Simulation summary

Q: What does r2SCAN give for KRuIO6 [P312]?
A: The ΔHf is -0.93 eV/atom.

Q: What does r2SCAN give for Ag4Au5 [I4/mmm]?
A: The ΔHf is -0.07 eV/atom.

Q: What does r2SCAN+U give for Fr2CrF5 [P4/mmm]?
A: The ΔHf is -3.07 eV/atom.

Q: What does r2SCAN give for Ti3PtN [R-3c]?
A: The ΔHf is -1.36 eV/atom.

Q: What does r2SCAN give for Gd3Pd2 [P21/c]?
A: The ΔHf is -0.66 eV/atom.

Q: What does r2SCAN give for Cu2BeBr4 [I-42m]?
A: The ΔHf is -0.69 eV/atom.

Task: estimate the r2SCAN result for NiPt8 [I4/mmm].
Answer: ΔHf -0.02 eV/atom

Task: estimate the r2SCAN result for Hf2TiPd3 [Cmmm].
Answer: ΔHf -0.58 eV/atom

Q: What does r2SCAN+rVV10 give for PtTeCl2 [P21/m]?
A: The ΔHf is -0.63 eV/atom.

Task: estimate the r2SCAN result for V2Co2Pt [P4/mbm].
Answer: ΔHf -0.25 eV/atom

Task: estimate the r2SCAN+U result for BaLaNiO4 [I4mm].
Answer: ΔHf -2.60 eV/atom

Task: estimate the r2SCAN result for Ca2PdN [Cmcm].
Answer: ΔHf -0.75 eV/atom

Task: estimate the r2SCAN result for AgIn7 [Fm-3m].
Answer: ΔHf 0.03 eV/atom

Task: estimate the r2SCAN result for ZnPd2PtO6 [Cmmm].
Answer: ΔHf -0.78 eV/atom

Task: estimate the r2SCAN result for Mg3Rh7P4 [C2/m].
Answer: ΔHf -0.78 eV/atom

Task: estimate the r2SCAN+rVV10 result for CsYUSe5 [Cmcm].
Answer: ΔHf -1.65 eV/atom

Task: estimate the r2SCAN result for Mg2Ag5In [Pbam].
Answer: ΔHf -0.13 eV/atom

Task: estimate the r2SCAN+rVV10 result for RbY2AgTe4 [Cmcm].
Answer: ΔHf -1.36 eV/atom

Q: What does r2SCAN give for Pd2In2Bi [P4/mbm]?
A: The ΔHf is -0.33 eV/atom.

Task: estimate the r2SCAN result for Nb2V3Ge [R-3m].
Answer: ΔHf -0.27 eV/atom

Q: What does r2SCAN give for GdTaSi [P4/nmm]?
A: The ΔHf is -0.66 eV/atom.

Task: estimate the r2SCAN+rVV10 result for SrAgBiSe3 [P21/m].
Answer: ΔHf -0.98 eV/atom

Task: estimate the r2SCAN result for Cu5AgAu4 [P4/mmm].
Answer: ΔHf -0.02 eV/atom

Task: estimate the r2SCAN result for FePd14Au [Amm2].
Answer: ΔHf -0.04 eV/atom

Q: What does r2SCAN+rVV10 give for KYCuS3 [P21/m]?
A: The ΔHf is -1.48 eV/atom.

Q: What does r2SCAN give for Co3Ni2 [R-3m]?
A: The ΔHf is 0.01 eV/atom.

Task: estimate the r2SCAN result for MnNiCuGa [F-43m].
Answer: ΔHf -0.25 eV/atom

Task: estimate the r2SCAN+rVV10 result for SeOF2 [Pca21].
Answer: ΔHf -1.47 eV/atom

Q: What does r2SCAN give for Pd5AgAu6 [Cmmm]?
A: The ΔHf is -0.11 eV/atom.

Task: estimate the r2SCAN result for SrAuZn11 [C2/m].
Answer: ΔHf -0.17 eV/atom

Q: What does r2SCAN+rVV10 give for C20H40CuN6O6 [P-1]?
A: The ΔHf is -0.22 eV/atom.

Task: estimate the r2SCAN+rVV10 result for K2PaTiTe4 [P2/m].
Answer: ΔHf -1.13 eV/atom